compound, symmetry, functional, result
La3CBr5, P-1, r2SCAN+rVV10, d_NN(C–C) 1.41 Å; NN La–C separation 2.34 Å; NN La–Br separation 2.93 Å
Ag2TcI6, R-3, r2SCAN+rVV10, NN Tc–I separation 2.74 Å; NN Ag–I separation 2.95 Å